DFT results

Formula  Symmetry  System  Functional  Remark  Result
Sr4Fe4O11  Cmmm  selenium dopant on an oxygen site (SeO) (site 2 of 3), 1-in-22 replacement  mBEEF  not the ground state  average DOS within approximately ±0.4 eV of the Fermi level 0.201 states/eV per atom; electron spin polarization in an energy window around E_F -46.35 %; net spin magnetization integrated over the cell 34.81 μB; maximum local spin moment 3.930 μB
perovskite LaNiO3  R-3c  tellurium dopant on a nickel site (TeNi), 7.14% Te doping  DFT (r2SCAN)  -  average DOS within approximately ±0.4 eV of the Fermi level 0.105 states/eV per atom; electron spin polarization in an energy window around E_F 97.32 %; net spin magnetization integrated over the cell 16 μB; maximum local spin moment 1.318 μB
D03 Fe3Ge  -  -  MS2  doubtful: the cells may be in different spin or electronic states, so their differences needn't come from the stated change  average DOS within approximately ±0.4 eV of the Fermi level 0.896 states/eV per atom; electron spin polarization in an energy window around E_F -24.77 %
WTiO4  I-4m2  F substituting for O (next to 2 Ti and 1 W), 12.5% F  DFT (r2SCAN)  -  average DOS within approximately ±0.4 eV of the Fermi level 0.182 states/eV per atom
Ca2AlO4  I4/mmm  -  DFT (PBEsol)  -  average DOS within approximately ±0.4 eV of the Fermi level 0.733 states/eV per atom
FeZn2Al6  P31m  magnesium dopant on a zinc site (MgZn), 1-in-12 replacement  DFT (PBEsol)  -  average DOS within approximately ±0.4 eV of the Fermi level 0.443 states/eV per atom
Li3SrNb4O12  Im-3  neutral O vacancy, 40-atom cell  r²SCAN-L  -  average DOS within approximately ±0.4 eV of the Fermi level 0.209 states/eV per atom
MoVSe3Te  P3m1  bismuth dopant on a vanadium site (Bi_V), 1-in-4 replacement  DFT (LDA)  -  average DOS within approximately ±0.4 eV of the Fermi level 0.463 states/eV per atom; net spin magnetization integrated over the cell 0.001 μB; maximum local spin moment 0.000 μB
Al5P4Sb  Cm  -  DFT (PBEsol)  doubtful: it relaxed to a cell whose proportions differ from the given one's by over 8%  average DOS within approximately ±0.4 eV of the Fermi level 0.064 states/eV per atom
Pt2Co5Rh3Ni6  C2  -  DFT (r2SCAN)  -  average DOS within approximately ±0.4 eV of the Fermi level 0.951 states/eV per atom; electron spin polarization in an energy window around E_F -66.04 %; maximum local spin moment 2.137 μB; PtCo4Ni3–PtRh4Ni3 mixing energy (Pmm2 endmembers as reference) -11.93 meV per atom
MgAu5Bi  P4/mmm  neutral gold-on-bismuth antisite defect (AuBi), 28 atoms per supercell  DFT (r2SCAN)  -  average DOS within approximately ±0.4 eV of the Fermi level 0.343 states/eV per atom
Y6RhIn2  P-62m  neutral yttrium-on-indium antisite defect (YIn), 27 atoms per supercell  HSE12s  -  average DOS within approximately ±0.4 eV of the Fermi level 1.061 states/eV per atom
PbSn2HgTe4  Pmmm  gold dopant on a tin site (AuSn), 1-in-8 replacement  LAK  -  average DOS within approximately ±0.4 eV of the Fermi level 0.303 states/eV per atom
PtAlO4  I4_1md  neutral missing aluminum atom (VAl), 24 atoms per supercell  DFT (r2SCAN)  -  average DOS within approximately ±0.4 eV of the Fermi level 0.594 states/eV per atom
Au2In2SnBi  R3m  neutral In-on-Au antisite (next to 1 Bi, 6 In and 1 Sn), 24-atom cell  hybrid DFT (HSE06)  -  average DOS within approximately ±0.4 eV of the Fermi level 0.364 states/eV per atom
ScPd5In2  I4/mmm  neutral missing indium atom (VIn), 32 atoms per supercell  DFT (r2SCAN)  -  average DOS within approximately ±0.4 eV of the Fermi level 0.368 states/eV per atom
SrPdAg4  F-43m  neutral Ag-on-Pd antisite, 24-atom cell  DFT (r2SCAN)  -  average DOS within approximately ±0.4 eV of the Fermi level 0.283 states/eV per atom
Fe3Pd4Ni  C2/m  cobalt dopant on a palladium site (CoPd), 1-in-16 replacement  DFT (LDA)  -  average DOS within approximately ±0.4 eV of the Fermi level 0.883 states/eV per atom; electron spin polarization in an energy window around E_F -57.34 %; net spin magnetization integrated over the cell 44.48 μB; maximum local spin moment 3.016 μB
HfTi3C4  Cmce  -  DFT (PBEsol)  -  average DOS within approximately ±0.4 eV of the Fermi level 0.264 states/eV per atom; TiC–HfC mixing energy (P63/mmc endmembers as reference) 35.39 meV per atom
Sr2Ru3O8  C2/m  neutral missing strontium atom (VSr), 26 atoms per supercell  DFT (PBEsol)  -  average DOS within approximately ±0.4 eV of the Fermi level 0.611 states/eV per atom; electron spin polarization in an energy window around E_F 4.37 %; net spin magnetization integrated over the cell 0.170 μB; maximum local spin moment 0.449 μB
LaNiGe3  I4mm  aluminum dopant on a germanium site (AlGe) (5-fold site), 1-in-15 replacement  DFT (r2SCAN)  -  average DOS within approximately ±0.4 eV of the Fermi level 0.285 states/eV per atom
Sc12TiIn3  P4/mmm  magnesium dopant on an indium site (MgIn) (site 1 of 2), 1-in-6 replacement  DFT (PBEsol)  -  average DOS within approximately ±0.4 eV of the Fermi level 1.397 states/eV per atom
AuCu4  Immm  neutral missing copper atom (VCu) (next to 4 Au and 8 Cu), 35 atoms per supercell  DFT (r2SCAN)  -  average DOS within approximately ±0.4 eV of the Fermi level 0.286 states/eV per atom
Pt2Co4NiAl7  Pm  -  BEEF-vdW  -  average DOS within approximately ±0.4 eV of the Fermi level 0.419 states/eV per atom; electron spin polarization in an energy window around E_F 8.31 %; maximum local spin moment 0.734 μB; Pt2Ni5Al7–Pt2Co5Al7 mixing energy (P2/m endmembers as reference) 2.807 meV per atom
Ge6C  R3m  neutral missing germanium atom (VGe) (site 2 of 12), 42 atoms per supercell  hybrid DFT (HSE06)  -  average DOS within approximately ±0.4 eV of the Fermi level 0.153 states/eV per atom
Ta2AlC MAX phase  P6_3/mmc  -  DFT (r2SCAN)  -  average DOS within approximately ±0.4 eV of the Fermi level 0.300 states/eV per atom
UPtGa5  P4/mmm  -  DFT (PBEsol)  not the ground state  average DOS within approximately ±0.4 eV of the Fermi level 0.972 states/eV per atom
PdAg2  Pnma  neutral missing silver atom (VAg) (site 2 of 2), 36 atoms per supercell  r²SCAN+D3(BJ)  -  average DOS within approximately ±0.4 eV of the Fermi level 0.338 states/eV per atom
Ni7Ge  P-6m2  Co substituting for Ni (site 1 of 3), 4.76% Co  DFT (r2SCAN)  -  average DOS within approximately ±0.4 eV of the Fermi level 1.050 states/eV per atom; electron spin polarization in an energy window around E_F -63.37 %; net spin magnetization integrated over the cell 12.86 μB; maximum local spin moment 2.120 μB
Ca4MgAg  P4/mmm  lithium dopant on a silver site (LiAg), 1-in-4 replacement  r²SCAN+rVV10  -  average DOS within approximately ±0.4 eV of the Fermi level 0.863 states/eV per atom
MoAl5  R-3c  -  optB88-vdW  -  average DOS within approximately ±0.4 eV of the Fermi level 0.255 states/eV per atom
Hf3Zr3Co4Si6  Amm2  ruthenium dopant on a cobalt site (RuCo) (site 2 of 2), 1-in-12 replacement  hybrid DFT (HSE06)  -  average DOS within approximately ±0.4 eV of the Fermi level 0.508 states/eV per atom